Calculated properties

Bi2Te3-type indium sesquitelluride in R3̄m, +2.4% strain along [0001], no Poisson relaxation by r2SCAN-L -> density of states within about 0.2 eV of the Fermi energy 0.288 states/eV per atom
Ag₅Sn in P6̄2m by optB86b-vdW -> density of states within about 0.2 eV of the Fermi energy 0.320 states/eV per atom
ScLiZnAl in F4̄3m by WC -> density of states within about 0.2 eV of the Fermi energy 0.388 states/eV per atom, ⟨vF⟩ 5.673 10⁵ m/s
NiB4 in R-3m, +1% biaxial strain in the (0001) plane by DFT (r2SCAN) -> density of states within about 0.2 eV of the Fermi energy 0.164 states/eV per atom, elastic strain energy 1.931 meV/atom, average in-plane stress (tensile positive) 4.197 GPa
Pd₂In₃ in P3̄m1, uniaxial strain ε = -2% along [112̄0] by DFT (r2SCAN) -> density of states within about 0.2 eV of the Fermi energy 0.273 states/eV per atom, uniaxial normal stress (compression negative) -1.995 GPa
HfNbMo₂ in Pm, in the TiNbMo₂ lattice by DFT-LDA -> density of states within about 0.2 eV of the Fermi energy 0.879 states/eV per atom, ⟨vF⟩ 4.918 10⁵ m/s
TiP in R3m by DFT-LDA -> density of states within about 0.2 eV of the Fermi energy 0.367 states/eV per atom, ⟨vF⟩ 2.728 10⁵ m/s, directionally averaged bare plasma frequency 2.072 eV, basal-plane Drude plasma energy ħω_p 2.298 eV, directionally averaged resistivity–mean free path product 33.35 10⁻¹⁶ Ω m², product of resistivity and electron mean free path in the ab plane 27.38 10⁻¹⁶ Ω m²
ScNiGe in P6₃mc, in the ScNiSn lattice by TPSS -> density of states within about 0.2 eV of the Fermi energy 0.785 states/eV per atom